First-principles data

a-InGaZnO4 at a low density of 4.75 g/cm³, O atom (bonded to 1 In, 1 Ga and 1 Zn; to 2 Ga and 1 Zn without the defect; 2.97 Å from the defect) at interstitial H (charge -1; as a hydroxyl; nearest metals Ga at 2.4 Å, Zn at 2.6 Å, In at 2.6 Å, Ga at 3.0 Å and Ga at 3.1 Å) by HSE06 on r2SCAN geometries (remark: such values missed their lab check; a learned potential made the glass; metals trap two of the electrons, and in HSE06 such forms are almost never as stable as charge +1; includes a lasting rearrangement of the glass) -> electric quadrupole coupling constant C_Q of the O-17 nucleus 4.54 MHz
amorphous In-Ga-Zn oxide (In:Ga:Zn = 2:2:1), O atom (bonded to 3 Zn at 1.85 to 1.93 Å), defect-free, quenched sample 3 by LAK on r2SCAN geometries (remark: such values missed their lab check; a learned potential made the glass) -> electric quadrupole coupling constant C_Q of the O-17 nucleus -4.46 MHz
amorphous In-Ga-Zn oxide (In:Ga:Zn = 2:1:1), O atom (bonded to 3 In and 1 Ga; 3.60 Å from the defect) at interstitial H (charge +1; as a hydroxyl; nearest metals Zn at 2.5 Å, Ga at 2.5 Å, In at 2.6 Å, Ga at 2.7 Å and In at 2.8 Å) by HSE06 on r2SCAN geometries (remark: such values missed their lab check; a learned potential made the glass) -> electric quadrupole coupling constant C_Q of the O-17 nucleus -2.67 MHz
non-crystalline In–Ga–Zn oxide with [In]:[Ga]:[Zn] = 3:1:2, O atom (bonded to 1 In, 1 Ga and 2 Zn at 1.84 to 2.48 Å), quenched, defect-free, sample ID 4 by DFT (r2SCAN) (remark: such values missed their lab check; a learned potential made the glass) -> electric quadrupole coupling constant C_Q of the O-17 nucleus 4.20 MHz, asymmetry parameter of the nuclear quadrupole interaction 0.37
non-crystalline In–Ga–Zn oxide with [In]:[Ga]:[Zn] = 4:2:3, O atom (bonded to 2 Ga and 2 Zn; 3.75 Å from the defect) at an O vacancy (charge +2; the missing O was bonded to 2 In, 1 Ga and 1 Zn; nearest metals Ga at 2.0 Å, In at 2.1 Å, In at 2.5 Å, Zn at 2.6 Å and Zn at 3.2 Å) by HSE06 on r2SCAN geometries (remark: such values missed their lab check; a learned potential made the glass) -> electric quadrupole coupling constant C_Q of the O-17 nucleus -2.67 MHz
amorphous In-Ga-Zn oxide (In:Ga:Zn = 1:2:1), O atom (bonded to 2 In and 2 Zn at 1.94 to 2.15 Å), defect-free, quenched sample 1 by LAK on r2SCAN geometries (remark: such values missed their lab check; a learned potential made the glass; the sign means little, as η is near 1) -> electric quadrupole coupling constant C_Q of the O-17 nucleus 1.35 MHz
non-crystalline In–Ga–Zn oxide with [In]:[Ga]:[Zn] = 4:1:1, O atom (bonded to 2 In and 1 Ga; 2.44 Å from the defect) at an O vacancy holding two H (charge 0; as two H on metals; the missing O was bonded to 2 In, 1 Ga and 1 Zn; nearest metals Ga at 2.0 Å, In at 2.4 Å, Zn at 2.4 Å, In at 2.5 Å and In at 3.2 Å) by DFT (r2SCAN) (remark: such values missed their lab check; a learned potential made the glass) -> electric quadrupole coupling constant C_Q of the O-17 nucleus 5.85 MHz, asymmetry parameter of the nuclear quadrupole interaction 0.21
non-crystalline In–Ga–Zn oxide with [In]:[Ga]:[Zn] = 1:3:6, O atom (bonded to 2 In and 1 Zn; 3.69 Å from the defect) at an O vacancy (charge 0; the missing O was bonded to 1 In, 1 Ga and 1 Zn; nearest metals Ga at 1.7 Å, In at 1.8 Å, Zn at 2.5 Å, Zn at 3.3 Å and Zn at 3.5 Å) by HSE06 on r2SCAN geometries (remark: such values missed their lab check; a learned potential made the glass) -> electric quadrupole coupling constant C_Q of the O-17 nucleus 4.90 MHz